Crystal, Space group, System, Functional, Result
Al₂WO₆, "P6/mcc, hexagonal", (112̄0)-oriented surface, DFT (r2SCAN), ionization potential (IP) 6.75 eV
TlV3O8, P21/m, temperature: 300, Boltzmann equation in the hybrid HSE06, "average κL at 300 K (HSE06, BTE) 0.96 W/m·K; lowest directional lattice thermal conductivity at 300 K from the Boltzmann transport equation with HSE06 0.33 W/m·K; κph anisotropy ratio (max/min, 300 K, HSE06-BTE) 4.20; average fractional linewidth Γ/ω at T = 300 K from the HSE06 phonon BTE 4.28 %; coherence fraction κC/κL at 300 K (HSE06, BTE) 34.09 %"
SrGa2P2, P2/m, -, DFT (r2SCAN), bulk modulus B 64 GPa
SrSn₂P₂, "R3̄m, rhombohedral", -, hybrid DFT (HSE06), calculated min. direct gap 0.23 eV; theoretical density 4.93 g/cm³; energy relative to competing phases 0 meV per atom
Sb₁₂SiO₂₀, "I4̄, tetragonal", -, hybrid DFT (HSE06), total magnetic moment per atom 0.00 Bohr magnetons per atom
LaCdPO, "P4/nmm, tetragonal", -, hybrid DFT (HSE06), calculated min. direct gap 2.19 eV
Ti₂Ta₂N₅, "C2/m, monoclinic", -, DFT (r2SCAN), "ωp,mid/ωp,max (principal values) 0.62; integrated solar absorptance A_sol of an optically flat surface 44 %; visible light transmission (VLT) at 200 nm film thickness 0.00 %; Q_LSP (−ε′/ε″) at 555 nm 0.16; R at 555 nm 40 %; polarization contrast in reflectance at 555 nm 8 points"
Ti3Si, P63/mmc, -, DFT (r2SCAN), energy width of the hyperbolic regime 0.00 eV; chroma √(a*² + b*²) 5; L* 80; red–green coordinate a* -2; CIE b* 4; smallest principal plasma frequency ħω_p 2.50 eV